Calculated properties

| Crystal | Symmetry | Case | observed | Functional | Ionization potential (IP) [eV] |
|---|---|---|---|---|---|
| Ba3Al2Se6 | C2/c | (010) surface, ending in Ba over 2 Se, from the bulk band edges | - | r2SCAN+rVV10 | 4.00 |
| NiAs-type BaO | P63/mmc | (10-10) surface, ending in Ba over 2 O, from the bulk band edges | BaO (Fm-3m): ionisation energy = 5 eV (photoemission threshold) | r2SCAN | 1.83 |
| MgZnSi2P4 | I-4, tetragonal | (110)-oriented surface, outermost layer P, subsurface ZnSi, from the bulk band edges | - | HSE06 | 6.15 |
| KYGeS4 | P21, monoclinic | (001)-oriented surface, outermost layer K, subsurface S, from the bulk band edges | - | r2SCAN+rVV10 | 4.36 |
| CuBSeS | Cc, monoclinic | (221)-oriented surface, outermost layer Se, subsurface CuB2SeS, from the bulk band edges | - | r2SCAN | 5.14 |
| Y4Zr3O12 | P1, triclinic | (10-2)-oriented surface, outermost layer 2 O, subsurface 4 O, from the bulk band edges | - | HSE06 | 7.30 |
| wurtz-stannite Ag2CdSiS4 | - | (120)-oriented surface, outermost layer Ag, subsurface S, Cd (out of CdS), S (out of CdS) and S, from the bulk band edges | - | HSE06 | 6.02 |
| SrGeWO6 | P312 | (11-22) surface, ending in half a plane of O over O, half a plane of O and SrGeW, from the bulk band edges | - | HSE06 | 9.19 |
| CaNiSi2O6 | C2/c, monoclinic | (110)-oriented surface, outermost layer O (out of SiO2), subsurface SiO (out of SiO2) and O, from the bulk band edges | - | HSE06 | 8.74 |
| SrSn(PO4)2 | C2/c, monoclinic | (100)-oriented surface, outermost layer half a plane of Sr, subsurface O, from the bulk band edges | - | HSE06 | 5.76 |
| Y3GaO6 | Cmc21, orthorhombic | (110)-oriented surface, outermost layer O, subsurface Y, from the bulk band edges | - | r2SCAN | 5.59 |
| WO3 | P4/nmm | (111) surface, ending in half a plane of O over W, from the bulk band edges | - | r2SCAN | 8.28 |